Computed values

[GGA-PBEsol] SnRbCsBr6 (space group #216) (remark: doubtful): total (electronic + ionic) dielectric constant = 8.3
[GGA-PBEsol] Ca2Pd2TeSeO12 (space group C2): total (electronic + ionic) dielectric constant = 10.8
[GGA-PBEsol] Ga5AlSi6P6 (space group #8): total (electronic + ionic) dielectric constant = 12.8
[GGA-PBEsol] ZnMgSiO4 (space group #10): total (electronic + ionic) dielectric constant = 15.5